Calculated properties

ordered MoS0.5Se1.5, sheet by HSE06@PBE (remark: doubtful) => electron affinity (EA) 3.27 eV